Computed values

With DFT-r2SCAN, we obtain for Pd5PbP (P4/mmm, tetragonal) a net magnetic moment μ of 0.00 μB per atom. With DFT-r2SCAN, we obtain for Li2MgPb (Fm-3m, cubic) a net magnetic moment μ of 0.00 μB per atom. Calculations on CaSn2F6 (P-1) with r2SCAN+rVV10 yield a net magnetic moment μ of 0.00 μB per atom. With r2SCAN+rVV10, we obtain for BaZnCl4 (Pbcn, orthorhombic) a net magnetic moment μ of 0.00 μB per atom.